compound	symmetry	system	functional	S donor level below the conduction band minimum (HSE06) [eV]	HSE06 defect acceptor level above the VBM [eV]	depth of the deepest CTL from the closest band edge (HSE06 hybrid functional) [eV]
ZnAlAsTe	P-421m	S on As's site	the study of a defect in HSE06 (in r2SCAN's lattice)	0.24	2.14	0.24